La4CoCl5 (space group C2/m) | GGA-PBEsol | energy of formation: -1.70 eV/atom
Sc2SiO5 (scandium oxyorthosilicate) (space group No. 141) | r²SCAN | energy of formation: -3.54 eV/atom
ZrSe2 (zirconium diselenide) (space group No. 12) | optB88-vdW (remark: doubtful: it includes the strain energy of another functional's geometry) | energy of formation: -1.28 eV/atom
ZrRuAl (space group No. 189) | r2SCAN+SOC (remark: doubtful: it includes the strain energy of another functional's geometry) | energy of formation: -0.67 eV/atom